First-principles data

compound, system, theory, remark, O 1s XPS peak shift toward higher binding energy from the average position inside the amorphous Al2O3 before the defect is introduced [eV]
amorphous Al2O3 on amorphous InGaZn4O7, O atom (bonded to 2 Al at 1.73 to 1.78 Å and 1 Zn at 1.91 Å; 2.9 Å from the defect's centre; 0.8 Å into the amorphous Al2O3 from the interface) at an O vacancy with added 2 H (charge +2; 0.1 Å into the amorphous Al2O3 from the interface) in a stack, HSE06 ΔSCF, atoms' shifts narrowly missed their lab check; one small model of the interface; includes a wider rearrangement of the stack; atoms move off their sites, 0.40